Al(110) surface carrying 17.8 adsorbed oxygen atoms per nm², with no termination before adsorption, 0.90 nm^2 surface supercell
functional: r2SCAN+rVV10
remark: a rebuilt layer, which a real surface needn't reach; from a provisional projection
average ICOHP per intact Al–Al back bond before the surface is modified, for a lifted surface Al that goes on to bind 4 added O: -2.36 eV
ICOHP averaged over the remaining back bonds to Al after the modification step, for a lifted surface Al bonded to 4 of the added O atoms: -0.64 eV